First-principles data

perovskite-type GdScO₃, epitaxial (001) film, -1% in-plane biaxial strain, P21/m symmetry, axes apc ≤ bpc by PBEsol on r2SCAN+rVV10 geometries (remark: not checked against measurements) -> a-axis Born effective charge averaged over the Gd atoms 4.04 e, bb component of the Born effective charge tensor averaged over Gd sites 3.52 e, avg. Gd Born effective charge (BEC, cc component) 4.05 e, a-axis Born effective charge averaged over the Sc atoms 4.13 e, bb component of the Born effective charge tensor averaged over Sc sites 3.95 e, avg. Sc Born effective charge (BEC, cc component) 4.04 e
Gd-doped rutile TiO₂ with 2 Gd replacing Ti and 1 O vacancy per 12 formula units, stress-free P1 cell, most stable atomic arrangement found, axes from the ideal rutile unit cell (a ≤ b) by PBEsol on r2SCAN+rVV10 geometries (remark: not checked against measurements; the rutile cell is partly reconstructed; the rutile cell can't hold a distortion that may lower it) -> a-axis Born effective charge averaged over the Gd atoms 4.08 e, bb component of the Born effective charge tensor averaged over Gd sites 4.03 e, avg. Gd Born effective charge (BEC, cc component) 4.72 e, a-axis Born effective charge averaged over the Ti atoms 5.36 e, bb component of the Born effective charge tensor averaged over Ti sites 5.34 e, avg. Ti Born effective charge (BEC, cc component) 6.19 e